Simulation summary

Within HSE06 hybrid DFT, Co2PdAl3 (110) (P4/mmm, #123) (5.9 Å thin film) (remark: doubtful) is found to have a vacuum work function of 4.82 eV.

Within rev-vdW-DF2, the (010) surface of CaPtSi (Pnma) (8.7 Å film) is found to have a vacuum work function of 3.59 eV.

The (010) surface of La6CO5 (C2/m) (10.9 Å film) was studied in r2SCAN+D3(BJ)-ATM, where its vacuum work function equals 2.71 eV.

TiIrCoGe (100) (I-4m2, #119) (3.8 Å thin film) was studied in vdW-DF-cx, where its vacuum work function equals 3.39 eV.

A free-standing 2D crystal of Nb2Pt2Se3STe4 was studied in r2SCAN meta-GGA (remark: doubtful), where its vacuum work function equals 4.50 eV.

Within v2-sregTM, Pt3Pd (0001) (P6_3/mmc, #194) (9.3 Å thin film) is found to have a vacuum work function of 5.62 eV.

A free-standing 2D crystal of Ta2W3S10 (Cm, #8) (1 layer thick) was studied in r2SCAN-L, where its vacuum work function equals 5.75 eV.

The (101) surface of Au4Al (I4/m) (11.6 Å film) was studied in BLYP, where its vacuum work function equals 4.58 eV.

LaRuIrGa2 (100) (I-4m2, #119) (6.5 Å thin film) was studied in r2SCAN meta-GGA, where its vacuum work function equals 4.07 eV.

Within r2SCAN meta-GGA, CaRhSb2 (100) (P4/nmm, #129) (8.6 Å thin film) is found to have a vacuum work function of 3.95 eV.

HfZr2NbN4 (11-20) (R-3m, #166) (6.4 Å thin film) was studied in r2SCAN+SOC, where its vacuum work function equals 3.07 eV.

A film with its surfaces parallel to the (110) planes of GaO (thickness t ≈ 9 Å) was studied in DFT-LDA, where its vacuum work function equals 5.39 eV.